{"compound": "crystalline Ni3Tc/amorphous Al2O3 interface, with 7 O/nm² at the interface", "method": "r2SCAN with HSE06 band edges", "remark": "a learned potential made the glass; doubtful", "Φ_Bp [eV]": 2.402}
{"compound": "largely disordered LuPt on amorphous HfO2 with 7 O/nm² between them", "method": "r2SCAN with HSE06 band edges", "remark": "a learned potential made the glass; doubtful", "Φ_Bp [eV]": 4.053}
{"compound": "amorphous BO0.33N0.78 on 4H-SiC", "method": "r2SCAN with hybrid band edges", "remark": "a learned potential made the glass", "hole tunneling barrier [eV]": 0.469}
{"compound": "crystalline NbC on amorphous HfSiO4 with 7 O/nm² between them", "method": "r2SCAN with HSE06 band edges", "remark": "a learned potential made the glass; doubtful", "Φ_Bp [eV]": 4.299}
{"compound": "crystalline Ti3ScN4/amorphous Al2O3 interface", "method": "r2SCAN with HSE06 band edges", "remark": "a learned potential made the glass; doubtful", "Φ_Bp [eV]": 4.876}
{"compound": "Nb2CS2 contact to 1L PbI2", "method": "r2SCAN+rVV10 with HSE06 band edges", "remark": "this method failed a lab check: a barrier's change between two contacts, against spectra", "Φ_Bp [eV]": 1.015}
{"compound": "amorphous Al2Hf2O7 on 4H-SiC (0001)", "method": "r2SCAN with dielectric-dependent hybrid r2SCAN band edges", "remark": "a learned potential made the glass; this method failed its lab check", "hole tunneling barrier [eV]": 2.36, "CBM of Al2Hf2O7 above the VBM of 4H-SiC [eV]": 4.63}
{"compound": "IrPt/amorphous SiO2 interface", "method": "r2SCAN with HSE06 band edges", "remark": "a learned potential made the glass; doubtful", "Φ_Bp [eV]": 4.203}